DFT results

hydroxylated α-Al₂O₃(0001) (15.3 bridging OH/nm²), surface Al atom (bonded to 5 O; 1.4 Å below the adsorbate-free surface's top heavy atom) beside intact adsorbed TaCl5, surface coverage 0.73 nm⁻² / r²SCAN+rVV10 (remark: a bond of the surface opens) / d_min(Al–O): 1.78 Å / d_max(Al–O): 1.91 Å